DFT results

Ag2CdSiTeSe3 (space group #8) | r²SCAN+SOC (remark: The undoped crystal's own electrons and holes change the coefficient by 10 μV/K or more up to 10¹⁸ per cm³ at 600 K and up to 10¹⁹ at 900 K, and the second set's often at heavier doping and lower temperature too. Those values, of which some even have their sign reversed, hang on the gap, and on giving electrons and holes the same relaxation time. r2SCAN usually makes a gap too narrow. HSE06 gives these bands a gap of 1.20 eV) | undoped Seebeck coefficient (best conducting, 600 K) -196 μV/K | undoped Seebeck coefficient (best conducting, 900 K) -120 μV/K | undoped Seebeck coefficient (second, 600 K) -519 μV/K | undoped Seebeck coefficient (second, 900 K) -350 μV/K | undoped Seebeck coefficient (third, 600 K) -519 μV/K | undoped Seebeck coefficient (third, 900 K) -355 μV/K